Calculated properties

We ran HSE06-D3(BJ)//r2SCAN+rVV10 on the etch step (*O)2Si(OH)2 + H2O(g) → (*O)Si(OH)3 + *OH (H2O breaking the Si-O back bond, with a neighbouring group of the surface as the proton's relay; once the site has reacted with 1 H2O) on amorphous SiO2 surface bearing 4.1 OH per square nanometer (at the Si that starts bonded to O at 1.62, O at 1.63, O at 1.63 and O at 1.64 Å, whose 1.64 Å bond breaks, 1.45 nm² cell) (remark: one patch of a glass that a learned potential made; one site of one small amorphous model; the surface is metastable, as it has a lower form) and found that its computed HOMO–LUMO gap of the thin slab before the step, including surface states is 7.13 eV, its slab HOMO energy vs. vacuum before the reaction step is -8.86 eV, its slab LUMO energy vs. vacuum before the reaction step is -1.73 eV and its computed gap between the highest occupied and lowest unoccupied levels of the thin slab with adsorbed products, including surface states is 7.21 eV.